DD-PBE0 on HSE06 geometries predicts that the Ca_Hf-v_O complex in monoclinic HfO2 [P2_1/c] (charge -1, spin 1/2, on the O site with 3 Hf at a mean 2.08 Å, about C1 symmetry, nucleus: Hf with 6 O at 2.04 to 2.23 Å, 3.44 Å from the atom with the most spin) (remark: hardly checked against measurements for such a metal; the orbital term is left out, and may be large; the isotropic part lacks core polarization) has a ¹⁷⁷Hf isotropic hyperfine parameter a_iso of 106 MHz and a ¹⁷⁷Hf dipolar HFC A_dip (A∥ = A_iso + 2A_dip) of 11.1 MHz.